At the DD-PBE0 on HSE06 geometries level, La on the Zr site adjacent to Y on the Hf site (LaZr–YHf) in ordered Hf0.5Zr0.5O2 (space group #7) (polar orthorhombic phase, Hf and Zr in alternate (001) planes, charge -1, spin 1/2, about C1 symmetry, nucleus: Hf with 7 O at 2.01 to 2.34 Å, 2.06 Å from the atom with the most spin) (remark: this charge is never the stable one) shows a Voronoi spin population of the atom of -0.011 electrons.

At the r²SCAN+rVV10 level, CO adsorbed on Ge(111), with one H on each top Ge atom (coverage 0.80 per nm², intact) shows a shortest adsorbate-surface C(ads)···H(surf) contact (non-bonded) of 2.90 Å and a maximum adsorption-induced C–O bond length change of 0.000 Å.

According to PBEsol on rescaled r²SCAN geometries, a free-standing (001) slab, 2.85 nm thick, of TaP (space group #109) (Ta-terminated upper face, dissimilar lower face, 20 atomic layers, 300 K, current flow along the in-plane <100> axis of lower conductance) (remark: not checked against measurements; functionals differ widely on its moments) has a ballistic electrical conductance per unit transverse length of 9.75 G₀/nm, a ballistic conductance per unit cross-sectional area of 0.267 ×10¹⁵ S/m², a per-area ballistic conductance ratio (G/A)/(G/A)_bulk of 5.23 and a σ/σ_bulk (same constant τ) of 3.57.

According to PBEsol on HSE06 geometries, As on the Si site adjacent to Mg on the Si site (AsSi–MgSi) in 4H-SiC (4H polytype, charge +1, spin 1, on the hexagonal site of Si and the quasi-cubic site of Si, about Cs symmetry, nucleus: Mg with 4 C at 2.07 to 2.13 Å, part of the defect, 2.13 Å from the atom with the most spin) (remark: the isotropic part lacks core polarization) has an A_iso(²⁵Mg) of 2.38 MHz and an anisotropic ²⁵Mg hyperfine coupling constant b (A∥ = a + 2b) of 1.30 MHz.

At the hybrid DFT (HSE06) level, Ge-substituted wurtzite ZnO (cation-site fraction 2.08%) with compensating cation vacancies (cation-site fraction 2.08%) (relaxed lattice parameters and positions (zero stress), one Zn46GeO48 SQS, no configurational averaging) (remark: not checked against measurements) shows a c-axis longitudinal acoustic velocity with piezoelectric stiffening of 6.30 km/s.

According to DFT (r2SCAN), an ordered alloy formed by replacing 1 out of every 16 Mo atoms with W in Mo (space group #229) (Mo15W (Pm-3m), neutral cell, [100] uniaxial tension with lateral and shear stresses relaxed) has a true stress at 1% elongation of 4.21 GPa, a true stress at 2.5% elongation of 9.96 GPa, a true stress at 5% elongation of 18.2 GPa, a true stress at 7.5% elongation of 24.7 GPa, a true stress at 10% elongation of 29.4 GPa and a true stress at 12.5% elongation of 31.5 GPa.

At the RPBE on r²SCAN geometries level, Ti in solid solution in RuSi (space group #221) (chemical potentials bounded by the elemental phases or spontaneous vacancy formation, competing compounds not considered) (remark: not checked against measurements) shows an activation energy for interstitial diffusion at equilibrium under Ru-rich conditions, referenced to the most stable site of 8.39 eV and an activation energy for interstitial diffusion at equilibrium under Si-rich conditions, referenced to the most stable site of 7.92 eV.

At the r²SCAN+rVV10 level, the removal of one surface atom as TiF4(g) on initially clean anatase TiO2(001) after adsorption of 7.0 HF/nm² (surface unit cell of 1.28 nm²) (remark: not checked against measurements; a rebuilt layer, which a real surface needn't reach; an upper bound; the starting surface has a lower form) shows an energy of removal at the most favourable site found, using surface ligands where any are needed of 4.72 eV.

At the HSE06 on r²SCAN geometries level, a Ga atom (bonded to 5 O; to 4 O without the defect; 3.58 Å from the defect) at an O vacancy (charge 0; the missing O was bonded to 3 Ga; nearest metals Ga at 1.6 Å, Ga at 2.0 Å, Ga at 2.1 Å, In at 3.3 Å and Ga at 3.4 Å) in amorphous In-Ga mixed oxide with a molar In-to-Ga ratio of 1:2 (remark: such values missed their lab check; a learned potential made the glass; includes a lasting rearrangement of the glass) shows a nuclear quadrupole coupling constant C_Q of ⁷¹Ga of -16.1 MHz.

At the HSE06 band edges on the r²SCAN+rVV10 line-up level, the Mo(110)/wz-Al0.67Sc0.33N(0001)/Mo(110) heterostructure under short-circuit conditions (8 cation planes thick, ordered alloy with zigzag chains of the rarer cation, bcc Mo strained to fit the film, single domain, with Ga in place of all the outermost cations at its top interface, polarized toward the top interface) (remark: this method missed its lab check) shows a conduction-band offset from the electrode Fermi level (P away from the interface) of 1.28 eV, an n-type SBH (polarization into the interface) of 2.39 eV, a hole injection barrier at the electrode from which the polarization points away of 2.97 eV and a hole Schottky barrier height with polarization pointing toward the interface of 1.86 eV.

At the r²SCAN + one-dimensional multiphonon theory with HSE06 coupling level, Pd on the In site (PdIn) in bixbyite In2O3 (6-fold O-coordinated In site, mean distance 2.18 Å, total magnetic moment 0 μB for q = +1 and 1 μB for q = 0) (remark: one charge would lose its carrier to a band; other routes probably dominate; such values missed their lab check badly, and real capture can be far faster) shows an electron capture cross-section σn at 300 K via direct multiphonon emission, defect charge q = +1 before capture of 4.6e-21 cm².

According to r²SCAN+rVV10, a short-circuited Pt(111)/Hf0.5Zr0.5O2(111)/Pt(111) capacitor with the film in the ferroelectric Pca2_1 phase (6 cation planes thick, ordered alloy, fcc Pt strained to fit the film, abrupt single-domain model, polarization counted from cubic fluorite, with 1 O removed for each outermost cation at its top interface, polarized toward the top interface) (remark: not checked against measurements; an electrode reconstructed; the film became polar in the plane at an interface; an electrode reconstructed in the reference capacitor) has an electron barrier shift ΔΦe at the upper interface (nonstoichiometric minus stoichiometric) of -1.21 eV.

According to DFT (PBEsol), Mg substituting for Al at the (112)[1-10] symmetric tilt grain boundary in θ-CuAl2 (1.21 solute atoms per nm²) (remark: not checked against measurements; may include another fault beside the boundary; a lower structure may exist) has a segregation energy at the most favorable site relative to the corresponding bulk CuAl2 site, negative if segregating of -0.38 eV.

According to r²SCAN+rVV10//rev-vdW-DF2, dissociation of adsorbed Al(C2H5)Cl2 into Al(C2H5)Cl* and Cl* on Al-terminated NiAl(100) (remark: the same calculation in rev-vdW-DF2 missed its lab check) has an activation barrier relative to the adsorbed reactant of 0.30 eV and an apparent activation barrier, referenced to the gas-phase reactant of -2.49 eV.

According to hybrid DFT (HSE06), interstitial Cu (Cu_i) in Si (charge 0, spin 1/2, about Td symmetry, nucleus: Si with 4 Si at 2.36 Å, 4.69 Å from the atom with the most spin, mean of 4 alike) (remark: probably depends on the cell's size; the isotropic part lacks core polarization) has a ²⁹Si isotropic hf coupling (Axx + Ayy + Azz)/3 of -25.7 MHz and a silicon-29 dipolar hyperfine coupling constant (A∥ − A_iso)/2 of -0.34 MHz.

According to r²SCAN+rVV10//rev-vdW-DF2, SiCl2I2 adsorbed on Ni/Si-terminated NiSi(010) (axes b < a < c) (remark: the same calculation in rev-vdW-DF2 missed its lab check on binding energies) has a harmonic ΔG_ads at 200 °C, 10 Pa of 0.39 eV, a harmonic ΔG_ads at 300 °C, 10 Pa of 0.64 eV and a harmonic ΔG_ads at 400 °C, 10 Pa of 0.90 eV.

According to PBEsol on HSE06 geometries, an O vacancy with added 2 H (charge 0; 1.3 Å into the amorphous Al2O3 from the interface; nearest its centre are H at 0.8 Å, H at 1.2 Å and Al at 1.5 Å) in a stack of amorphous Al2O3 on amorphous SiO2 (remark: atoms' shifts narrowly missed their lab check; one small model of the interface) has a defect-induced initial-state ΔEB(Al 2p) for one atom at a distance of 1.5 Å from the defect center of 0.22 eV, a defect-induced initial-state ΔEB(Al 2p) for one atom at a distance of 1.6 Å from the defect center of 0.13 eV, a defect-induced initial-state ΔEB(O 1s) for one atom at a distance of 2.0 Å from the defect center of 1.23 eV, a defect-induced initial-state ΔEB(O 1s) for one atom at a distance of 2.4 Å from the defect center of -0.06 eV, an initial-state Al 2p core-level shift (CLS) in binding energy due to the defect for a single atom at 2.5 Å from its centre (lower in value of 2 inequivalent sites there) of -0.18 eV and a defect-induced Al 2p BE shift without final-state effects (one atom 2.5 Å from the defect center, higher signed value of the 2 site types there) of -0.02 eV.

According to G0W0@ωB97X-D3(BJ)//ωB97X-D3(BJ), gaseous Ga(OMe)2 (name: dimethoxogallium) (remark: not checked against measurements) has an IE of occupied level 7, numbered from the top with degenerate levels merged of 12.1 eV, an IE of occupied level 8, numbered from the top with degenerate levels merged of 14.3 eV, an IE of occupied level 9, numbered from the top with degenerate levels merged of 15.1 eV, an IE of occupied level 10, numbered from the top with degenerate levels merged of 15.4 eV, an IE of occupied level 11, numbered from the top with degenerate levels merged of 15.5 eV and an IE of occupied level 12, numbered from the top with degenerate levels merged of 15.7 eV.

According to HSE06 on r²SCAN geometries, an O atom (neighbours Zn at 1.97 Å (which has 4 O), Zn at 2.06 Å (5 O), In at 2.17 Å (6 O), Zn at 2.41 Å (4 O); 2.59 Å from the defect) at an O vacancy with one H 2.6 Å away (charge -1; as H on metal; the missing O was bonded to 2 In and 1 Zn; the metals nearest to the vacant site are Zn at 1.7 Å, In at 1.7 Å, In at 1.9 Å, In at 3.2 Å and Zn at 3.7 Å) in amorphous In-Zn oxide (In:Zn = 1:2) (remark: such values missed their lab check; a learned potential made the glass; metals trap two of the electrons, and in HSE06 such forms are almost never as stable as charge +1) has a ¹⁷O C_Q of -3.27 MHz and an EFG asymmetry parameter η of 0.82.

According to PBEsol on HSE06 geometries, Si on the Zr site adjacent to Ti on the Zr site (SiZr–TiZr) in monoclinic ZrO2 (space group #14) (charge -1, spin 1/2, about C1 symmetry, nucleus: O with 1 Ti at 2.06 Å and 3 Zr at 2.18 to 2.31 Å, 2.06 Å from the atom with the most spin) has a ¹⁷O isotropic hyperfine coupling constant of 3.23 MHz, an anisotropic ¹⁷O hyperfine coupling constant b (A∥ = a + 2b) of -1.23 MHz, a nuclear quadrupole coupling constant of ¹⁷O of -0.88 MHz and a Voronoi spin population of the atom of 0.009 electrons.

According to r²SCAN on HSE06 geometries, N on O's site next to a vacancy of Mg in MgO (space group Fm-3m) (charge 0, spin 1/2, about Cs symmetry, nucleus: Mg with 5 O at 2.00 to 2.15 Å, 2.55 Å from the atom with the most spin) (remark: this charge is never the stable one; the isotropic part lacks core polarization) has an A_iso(²⁵Mg) of 0.27 MHz and an anisotropic ²⁵Mg hyperfine coupling constant b (A∥ = a + 2b) of -0.33 MHz.

According to DD-PBE0 on HSE06 geometries, F on the O site adjacent to interstitial H (F_O–H_i) in zircon-type HfSiO4 (charge -1, spin 1/2, about C1 symmetry, nucleus: Hf with 7 O at 2.16 to 2.34 Å and 1 F at 2.26 Å, with the most spin) (remark: this charge is never the stable one) has a Voronoi spin population of the atom of 0.609 electrons.

According to DFT (r2SCAN), AlP (F-43m) with Te replacing 1.56% of the P atoms (3.8×10²⁰ cm⁻³) (periodic charge-neutral doping, pristine r2SCAN lattice constants, SOC not included) (remark: the same calculation in HSE06 missed its lab check) has a theoretical band-gap change ΔEg for jellium electron doping of the pure host to the same carrier concentration of -0.005 eV, an optical mass of the pristine host at the same free-electron density with compensating jellium of 0.386 mₑ and a Drude plasma frequency of the pristine host with the same electron concentration and a uniform compensating background of 1.16 eV.

According to hybrid DFT (HSE06), a near-interface hydrogen interstitial in HfO2/SiO2/strained Si0.75Ge0.25(001) (lattice-matched in plane to Si) (0.0 Å into the Si0.75Ge0.25 from interface 1, the upper (001) face of Si0.75Ge0.25 against SiO2, bonded to 1 Ge + 1 Si at charge +1, bonded to 1 Si at charge -1) (remark: one site in one model; this method missed its lab check) has a 0/-1 CTL relative to the Si0.75Ge0.25 VBM of 0.70 eV, an EC − Et (0/-1, Si0.75Ge0.25) of 0.21 eV, a 0/-1 CTL referenced to the VBM of amorphous SiO2 of 4.92 eV, a trap depth below the conduction band of amorphous SiO2, 0/-1 transition of 2.55 eV, a 0/-1 CTL referenced to the VBM of amorphous HfO2 of 4.16 eV and a trap depth below the conduction band of amorphous HfO2, 0/-1 transition of 1.40 eV.

At the PBE0-D3(BJ)/SMD//B3LYP-D4 level, the solution-phase reaction HF + GeH(GeH3)(SiH3)2 → GeF(GeH3)(SiH3)2 + H2 (solvent: water) (undissociated solutes at 1 mol L⁻¹ in pure water, no explicit solvent molecules) (remark: checked against only a few measurements; the continuum hydrates HF too weakly) shows a reaction free energy at 25 °C of -9.7 kJ mol⁻¹.

At the HSE06 on r²SCAN geometries level, an O atom (bonded to 2 Ga and 1 Zn; 2.91 Å from the defect) at an O vacancy holding one H (charge -1; as H on metal; the missing O was bonded to 2 In and 2 Zn; nearest metals Zn at 1.7 Å, In at 1.8 Å, Zn at 2.0 Å, In at 2.4 Å and In at 3.5 Å) in amorphous 2:1:3 indium-gallium-zinc oxide (remark: such values missed their lab check; a learned potential made the glass; it may ionize in a larger cell; metals trap two of the electrons, and in HSE06 such forms are almost never as stable as charge +1) shows a ¹⁷O C_Q of 4.84 MHz.

At the LDA + Kubo-Greenwood on PBEsol geometries level, randomly distributed B_N substitutional defects in TiN (space group #225) (N-site fraction 24%, overall site fraction 12.0/100, no phonons, direction-averaged) shows a residual electrical resistivity of 30.9 uOhm cm and a ρ_res/c (c = defect concentration) of 2.6 μΩ cm per % of sites.

According to HSE06 on r²SCAN geometries, a Zn atom (bonded to 4 O; 2.51 Å from the defect) at an O vacancy holding two H (charge +2; as one H on metal and a hydroxyl; the missing O was bonded to 2 Ga and 2 Zn; nearest metals Ga at 1.9 Å, Zn at 1.9 Å, Ga at 2.4 Å, Zn at 2.5 Å and Zn at 3.3 Å) in amorphous Ga-Zn mixed oxide with a molar Ga-to-Zn ratio of 2:1 (remark: such values missed their lab check; a learned potential made the glass) has a C_Q (e²qQ/h) of ⁶⁷Zn of -21.6 MHz.

According to rev-vdW-DF2, H* on Si-terminated PtSi(011) (b < a < c) pre-covered with 15.8 Si nm⁻² (1.58 nm² surface supercell) (remark: this method missed its lab check on clean surfaces; the surface itself rearranges; the layer rearranges into a lower form than its reference; an adsorbed state may be short-lived; the search may have missed a lower arrangement of the layer) has a ΔE_form, H2(g) reference of -0.64 eV and a ΔE_ads relative to the clean surface (positive = weaker adsorption) of 0.01 eV.

At the PBEsol on r²SCAN geometries level, Ge on the Ni site (GeNi) in NiSi2 (space group #225) (chemical potentials bounded by the elemental phases or spontaneous vacancy formation, competing compounds not considered) (remark: not checked against measurements) shows a Ge impurity formation energy in the Ni-rich limit, referenced to bulk Ge of 3.86 eV and a Ge impurity formation energy in the Si-rich limit, referenced to bulk Ge of 2.51 eV.

According to HSEsol, La on Zr's site next to interstitial H in ZrSiO4 (space group I41/amd) (in its lowest form at each charge) (remark: not checked against measurements) has a relaxation volume of the defect with charge 0 of 18.2 Å^3, a slope of the defect formation energy versus biaxial strain in the (001) plane (tensile positive) for charge state 0 of -387 meV/%, a dE_f/dε for uniaxial stress ∥ [100] (ε > 0 in tension, q = 0, min. over orientations) of -218 meV/% and a dE_f/dε for uniaxial stress ∥ [100] (ε > 0 in tension, q = 0, max. over orientations) of -148 meV/%.

According to transition-state theory on r²SCAN+rVV10, one H2O molecule in amorphous GeSe2 (at one cell's bottleneck, centred 1.84 Å from the nearest atom of the undisturbed glass, closest contact H to Se 2.30 Å) (remark: not checked against measurements; a learned potential made the glass; may hold only below about 10^3 Pa; a lower path may be missing; uncertain by an order of magnitude or more; a real film may be far more permeable) has a log₁₀[P/(mol m⁻¹ s⁻¹ Pa⁻¹)] (that cell, dilute gas, 25 °C) of -16.1.